Computed values

Compound; Space group; Case; Method; Result
monoclinic Hf₂CoSi₂; No. 12; ε_biax = +3% in the (001) plane, all other strains zero; r2SCAN meta-GGA; "DOS near E_F (about ±0.2 eV) 0.646 states/eV per atom; mean in-plane stress σ_∥ (positive = tensile) 11.35 GPa"
ZrMn6GaSn5; P-6m2; -; DFT (PBEsol); "polycrystalline transverse sound velocity 3.173 km/s; Debye characteristic temperature from elastic data 413.6 K"
F; Fmmm; -; HSE06+D3; theoretical min. direct gap 6.016 eV
cubic CdScRhPt; No. 216; -; WC; atomic volume 16.4 Å³/atom
tetragonal HfO₂; No. 137; [110] axis strained uniaxially by -0.8%; DFT (PBEsol); electron effective mass 0.84 m_0
monoclinic La₈Cu₂Ag; No. 12; -; r2SCAN meta-GGA; "mass per unit volume 6.616 g cm⁻³; average nearest-neighbor distance ⟨d_NN⟩ 2.968 Å; cell parameter a 18.87 Å; lattice constant b 5.283 Å; length of lattice vector c 7.131 Å; angle β between the conventional lattice vectors a and c 108.1 deg"
tetragonal Ti₂Ru₂In; No. 127; -; PET-OMat-S (machine-learned potential); bulk modulus B_0 147 GPa
TbPtC2; Amm2; +2% uniaxial strain along [100], other dimensions held; mBEEF; "DOS near E_F (about ±0.2 eV) 0.822 states/eV per atom; average band velocity magnitude at E_F 1.322 10⁵ m/s; degree of spin polarisation around E_F -77.63 %; maximum local spin moment 5.608 μ_B"